Simulation summary

With r2SCAN ΔSCF on r2SCAN+rVV10 geometries, we obtain for a Ti atom (in C9H21O3Ti; bonded to 3 O, and to 3 O of the surface) of the adsorbed product of the step O-H* + Ti(OiPr)4 → O-Ti(OiPr)3* + iPrOH on hydroxylated monoclinic HfO2(-111) slab carrying 2.3 terminal OH groups, 2.3 bridging OH groups and 2.3 H2O molecules per square nanometer of surface (θ = 0.76 nm⁻²) (remark: its lab check passed, but had no case like this; its calibration, in a metal, may not carry over; the product may have lower forms; less sure for a transition metal in a compound) a Ti 2p3/2 core ionization energy (relative to the vacuum level of the surface with no adsorbate, calibrated using one experimental peak) of 462.32 eV. Calculations on a surface Ti atom (bonded to 5 O, and to O of the adsorbate; 0.9 Å below the adsorbate-free surface's top heavy atom; one of 2 alike) beside intact adsorbed W(CO)6 on bare anatase TiO2(101) (coverage 0.86 per nm²) with PBEsol ΔSCF on r2SCAN+rVV10 geometries (remark: its lab check passed, but had no case like this; its calibration, in a metal, may not carry over; less sure, as electrons probably drifted into a level that the hole pulls down; less sure for a transition metal in a compound) yield a Ti 2p3/2 core ionization energy (relative to the vacuum level of the surface with no adsorbate, calibrated using one experimental peak) of 462.88 eV.